DFT results

crystal  case  functional  Si-N WBO (bond to leaving group)  IAO net charge q(Si) of the central atom [e]  IAO-derived partial atomic charge on the N being displaced [e]
second transition state in the aqueous cleavage of the Si-N bond of Si(CH3)2(NH2)-NHSiH3 (a cluster model of SiCN) by F⁻ with NH4⁺  3 further explicit waters, etchant at 1 mol/L, its parts already together, associative path; at this point: Si-N breaks  ωB97M-V/SMD//B3LYP-D4  0.19  1.66  -0.99